First-principles data

With r2SCAN+rVV10, we obtain for ordered CsNpSe₀.₅S₁.₅ (P3m1, trigonal) a total magnetic moment per atom of 1.00 μ_B/atom. Calculations on CaBa₈ (I4/mmm, tetragonal) with r2SCAN meta-GGA yield a total magnetic moment per atom of 0.02 μ_B/atom.